{"formula": "LaSeF", "sg": "P63/mmc", "case": "(0001) surface, ending in half a plane of LaF over Se, from the bulk band edges", "xc": "DFT (r2SCAN)", "ionization potential [eV]": 4.34}